First-principles data

Crystal  Case  Theory  Remark  Result
rearranged bare monoclinic ZrO₂(001) after replacement of 2.8 O/nm² with 2 F each  1.07 nm² slab cell  r2SCAN+rVV10  from a provisional projection  mean ICOHP of the intact back bonds to O before the modification (surface Zr bonded to 2 F of the added atoms) -4.62 eV; mean ICOHP of the intact back bonds to O after the modification (surface Zr bonded to 2 F of the added atoms) -4.74 eV
hydroxylated α-cristobalite SiO₂(101) (single silanols, 4.9 OH/nm²)  band of the O-H stretch of OH bonded to Hf and Si (one mode per cell) at the reacting site after the step Hf-O-H* + GaMe3 → Hf-O-GaMe2* + CH4 (earlier: HfCl4 binds at O-H and loses Cl as HCl, then H2O replaces the grafted group's Cl with OH, releasing HCl (three times)), 1.6 nm² per periodic cell  r2SCAN+rVV10  not checked against measurements; the product may have lower forms  infrared intensity (per cell, field normal to the surface) 16 km/mol
hydroxyl-terminated α-Al₂O₃(0001) (15.3 μ-OH/nm²)  band of the rock of CH3 bonded to Si (mixed with the antisymmetric Si-C stretch of CH3 bonded to Si; Al-O stretch of OH bonded to two Al; the 3rd highest in wavenumber of 3 such; 2 modes per cell) at the reacting site after the step O-H* + SiMe3(NMe2) → O-SiMe3* + HNMe2, 1.4 nm² per periodic cell  DFT (PBEsol)  such values missed their lab check in r2SCAN+rVV10; the product may have lower forms  harmonic wavenumber (intensity-weighted mean) 638 cm-1
Nb(110) surface, no adsorbates or surface termination groups  reaction TiCl4 → TiCl3* + Cl* (dissociative adsorption), in-plane supercell area 1.23 nm²  RPBE//r2SCAN+rVV10  not checked against measurements; a structure isn't fully relaxed; its electronic state is in doubt  reaction energy (from the separated reactants to the product) -2.01 eV